First-principles data

compound	symmetry	system	method	remark	electron band mass [m_0]
YSc$_2$AlN$_4$	Cm	-	r²SCAN	-	0.31
silver dithionate (AgSO$_3$)	P2$_1$/m	-	r2SCAN+D4	-	1.01
Cd$_6$MgSeTe$_6$	Cm	-	MS2	-	0.10
lanthanum scandium oxide (LaScO$_3$)	P3m1	-	r²SCAN	-	1.01
Ge$_2$ZrSnO$_6$	P4/mmm	-	GGA-PBEsol	-	0.29
Pb3F5I	Cmc21	+3.6% shear strain between [010] and [100]	r²SCAN	doubtful	0.92
W3MoSe8	P-6m2	-	GFN1-xTB (tight binding)	doubtful	0.93
Bi$_3$SbS$_3$Te$_3$	R3m	+1% uniaxial strain along [1-100]	PBE+D3(BJ)	-	0.31
LuScSi$_2$O$_7$	C2	+1.2% biaxial strain in the (100) plane	r²SCAN	-	2.27
Sn$_3$GeO$_8$	C2/m	+3% biaxial strain in the (001) plane, other dimensions held	GGA-PBEsol	doubtful: the gap is so narrow that the bands may be inverted	0.13
KLiNb2O6	R32	at 8 GPa	LDA	-	0.48
ScSi$_2$NbO$_8$	I$\bar{4}$m2	-	GGA-PBE	-	2.02
Ga3AlO6	Cm	+2% uniaxial strain along [010]	LDA	-	0.27
GeSi$_{13}$	R3m	-1% biaxial strain in the (0001) plane	GGA-PBE	-	0.27
h-BN	P63/mmc	-	SCAN	-	0.53
CuAu-ordered GaAlAs$_2$	P$\bar{4}$m2	-	rSCAN	-	0.16